Compound; Symmetry; System; Functional; Remark; Result
CrN2Ru; P3m1; on the lattice of RuWN2; DFT (LDA); doubtful; mean Fermi velocity 2.345 10⁵ m/s
PtS4Sn; P3m1; -; PBE+D3(BJ); -; "elastic constant C33 33.01 GPa; elastic constant C44 12.55 GPa; Poisson's ratio (Hill average) 0.246"